Calculated properties

compound & case & method & remark & segregation energy from the film's middle (negative if favorable) [eV per Nb] \\
\hline
free-standing (001) slab of polar orthorhombic (Pca21) HfO$_{2}$ with 6 cation layers & polar axis c, 1×2 cell, with 2 × (OH⁻ added on the positive face and H⁺ added on the negative face), doped with 1 Nb for Hf and 1 N for O per 52 Å² cell, dopants in the outermost cation layer at the polarization's negative face & LDA on r²SCAN+rVV10 geometries & the same calculation in r2SCAN+rVV10 missed its lab check & -1.006 \\